compound; space group; method; remark; ΔHf [eV per atom]; experiment
rhombohedral Pb2Zn3S2Se3; R3m; SOGGA; -; -0.4; -
cubic MgLaCuZn; F-43m; WC; -; -0.2; -
orthorhombic Pd9AlIn2; Immm; PBEsol; -; -0.5; -
MnFeO3; R3; HSE06; -; -1.8; -
hexagonal BaGa2Sn3; P6/mmm; SevenNet-0 (machine-learned potential); -; -0.3; -
rhombohedral RbAlSe2; R-3m; SCAN; -; -1.1; -
cubic Ta2MnRu; Fm-3m; revTPSS; -; -0.3; -
trigonal BeZnTe2; P3m1; r²SCAN+D3(BJ); doubtful: it includes the strain energy of another functional's geometry; -0.5; -
alpha-MgH2; P42/mnm; LDA; -; -0.3; formation enthalpy = -75 kJ/mol (298 K)
monoclinic Ir2Ag5; C2/m; PET-OMat-S (machine-learned potential); -; 0.3; -
tetragonal TaMnIr2; I-4m2; rMS-RPBEl; not the ground state; -0.5; -
orthorhombic Sc3InBi2O4; Amm2; r²SCAN+rVV10; -; -2.4; -
Pb2GeSiS8; C2/m; optB86b-vdW; doubtful: it includes the strain energy of another functional's geometry; -0.2; -
cubic ordered Ta0.25Nb0.75C; Pm-3m; SevenNet-0 (machine-learned potential); -; -0.6; -
monoclinic NaAuF2; P21/m; PET-MAD-S 1.6 (machine-learned potential); doubtful; -1.8; -
tetragonal ordered Ge0.5Si0.5S2; I-4; HSE06; -; -0.5; -
trigonal B3N2P; P3m1; r²SCAN; -; -0.5; -
Sr2ZrPbO6; R3; r²SCAN; doubtful; -2.8; -
trigonal Zr2TiS2Se4; P3m1; HSE06+D3(BJ); -; -1.5; -
Ti6Ga2N; P-3m1; r²SCAN+D3(BJ)-ATM; -; -0.8; -
hexagonal WNb3C4; P-6m2; PBEsol; -; -0.2; -
tetragonal Ca4BiTeSBr; I-4m2; rVV10; -; -1.7; -
orthorhombic ordered MgInI0.5Br1.5Cl; Fmmm; BEEF-vdW; -; -1.3; -
ScWF6; Fm-3m; HSE06; -; -2.8; -
CaZrV2O8; I-4m2; r²SCAN; -; -3.1; -
TaV3In2C2; P3m1; optB88-vdW; -; -0.4; -
tetragonal TiNi2P2; I4/mmm; PET-OMat-S (machine-learned potential); -; -0.7; -
Dy2ScInO; P4/mmm; SevenNet-l3i5 (machine-learned potential); -; -1.5; -
monoclinic ordered Fe5Si0.5Ge0.5; C2/m; N12; -; -0.2; -
orthorhombic Ti3Mn; Immm; PBEsol; -; -0.2; -
MgPb3Ga4O10; P1; r²SCAN; -; -1.8; -
monoclinic AuTlI2Br2; C2/c; LDA; doubtful: it includes the strain energy of another functional's geometry; -0.6; -